According to PBEsol, A1 (fcc) Cu as an ideal crystal (pulled normal to (321) at 0 K with the lateral lattice held and no shear, in its smallest cell, which allows no slip, tension positive) has a σnn(ε = 18%) of 21.9 GPa, a σnn(ε = 21%) of 22.6 GPa, a σnn(ε = 24%) of 23.1 GPa, a σnn(ε = 27%) of 23.4 GPa, a σnn(ε = 28.5%) of 23.4 GPa and a σnn(ε = 29.25%) of 23.4 GPa.
According to PBEsol, the perfect bulk crystal of NiAl with the CsCl-type structure (pulled normal to (112) at 0 K with the lateral lattice held and no shear, in its smallest cell, which allows no slip, tension positive) has a σnn(ε = 0%) of 0.1 GPa, a σnn(ε = 3%) of 8.5 GPa, a σnn(ε = 6%) of 14.8 GPa, a σnn(ε = 9%) of 19.4 GPa, a σnn(ε = 12%) of 22.7 GPa and a σnn(ε = 15%) of 25.1 GPa.